First-principles data

Q: What does r2SCAN+rVV10 give for B1 barium telluride?
A: The vibrational free energy (50 K) is 13 meV/atom, the vibrational free energy (100 K) is 4 meV/atom, the vibrational free energy (200 K) is -29 meV/atom, the vibrational free energy (298 K) is -75 meV/atom, the vibrational free energy (600 K) is -261 meV/atom and the vibrational free energy (1000 K) is -567 meV/atom.

Task: estimate the r2SCAN+rVV10 result for SnBrCl (Pnma).
Answer: vibrational free energy (50 K) 18 meV/atom, vibrational free energy (100 K) 10 meV/atom, vibrational free energy (200 K) -20 meV/atom, vibrational free energy (298 K) -62 meV/atom, vibrational free energy (600 K) -235 meV/atom and vibrational free energy (1000 K) -525 meV/atom